First-principles data

Compound; System; Method; Remark; Result
the reaction SiH4* + Cl* → SiH3* + HCl* on Si-terminated Mo3Si(110) precovered with 8.9 Cl per nm²; 1.35 nm² cell; RPBE//rev-vdW-DF2; the layer rearranges into a higher form than its reference, and a lower one may exist; "E_a relative to separately adsorbed reactants 3.03 eV; reverse activation energy relative to the separately adsorbed products 2.43 eV"
diffusion of the Al self-interstitial along the coincidence interface of IrAl(110) with Ta-terminated WC-type TaN(0001); near-coincidence 9:16 cell, rotated through 5.9°, TaN layer under -0.4% and -4.2% in-plane strain; RPBE; "the same calculation in r2SCAN missed its lab check; an idealized interface"; migration barrier in the easiest direction minus the bulk's, plus the segregation energy -2.27 eV
oxygen vacancy near the a-Al₂O₃/a-InGa₃Zn₂O₈ interface; 0.7 Å into the a-Al₂O₃ from interface 1; r2SCAN; "one site in one model; one charge is only metastable; the same calculation in HSE06 missed its lab check"; E_t − E_v (+1/0), a-InGa₃Zn₂O₈ 2.44 eV
Si₃N₄ (amorphous, surface NH₂: 4.3 nm⁻², surface NH: 4.3 nm⁻²); "band of the rock of NH2 bonded to Si (mixed with the wag of NH2 bonded to Hf and Si; the higher in wavenumber of 2 such; one mode per cell) at the reacting site after the step N-H* + HfCl4 → N-HfCl3* + HCl, simulation cell of 1.2 nm²"; r²SCAN+rVV10; "one small patch, and a learned potential made the glass; the product may have lower forms"; share of the assigned vibration in the band 49 %